Calculated properties

Q: What does HSE06 give for a neutral titanium antisite on the iridium site in hexagonal Ir2Ti3Ge3 (P-62m) (24-atom cell) (remark: doubtful: the average over energy may be far from the value at the Fermi level itself, and can even change the other way)?
A: The D(E) averaged from about 0.4 eV below to about 0.4 eV above E_F is 0.426 states/eV per atom.

Q: What does HISS give for a neutral aluminum antisite on the zinc site in tetragonal Al2ZnW (I-4m2) (36-atom cell)?
A: The D(E) averaged from about 0.4 eV below to about 0.4 eV above E_F is 0.076 states/eV per atom.